First-principles data

Within LAK, GaB3AsBi3 [Cm] (remark: doubtful: it includes the strain energy of another functional's geometry) is found to have an energy of mixing from Ga4AsBi3 and B4AsBi3 in the I-42m structure of 97.13 meV/atom.